Q: What does CCSD(T)//ωB97X-D3(BJ) give for the gas-phase dissociative ionization e⁻ + SiMe2(SMe) → SiMe2 + SMe⁺ (rearranged) + 2 e⁻ (remark: not checked against measurements)?
A: The thermochemical threshold energy at 0 K is 10.54 eV.